Calculated properties

When a surface Mo atom (bonded to O and 10 Mo, and to O of the adsorbate; 1.1 Å below the adsorbate-free surface's top heavy atom) beside reacted acetylacetone (enol) (split into C5H7O2 (on Mo) and H (on Mo)) on Mo(110)-(2×1) with 0.5 ML of O in threefold hollow sites (areal coverage of 0.89 per square nanometer) is calculated with r2SCAN+rVV10 (remark: other products may be lower), the bonded Mo–O distance is 2.07 angstrom, the d_min(Mo–Mo) is 2.60 angstrom, the longest Mo-Mo bond distance is 3.22 angstrom and the molybdenum–oxygen bond distance to the adsorbate is 2.24 angstrom.